[HSEsol] GaScY [P4/nmm, #129]: theoretical band gap = 0.00 eV
[BEEF-vdW] Ag₅AsBa₂SSe₅ [Cm, #8]: theoretical band gap = 0.47 eV
[r2SCAN] PbSnSe2 [Pmmn] (remark: doubtful: the gap is so narrow that the bands may be crossed or inverted): theoretical band gap = 0.04 eV
[HSE06] AsCa₄ClSSe [I4̄m2, #119]: theoretical band gap = 2.27 eV
[PBE0] Cd₂Cs₂SnTe₄ [C2/m, #12]: theoretical band gap = 2.12 eV
[LDA] Sc2S2Se [R-3m]: theoretical band gap = 1.47 eV
[PBEsol] Ba2Ni2SnSbGe4 [Amm2], on the lattice of Ba2Pt2SnSbGe4: theoretical band gap = 0.00 eV
[HSE06] AsCsZn [Cmcm, #63]: theoretical band gap = 1.00 eV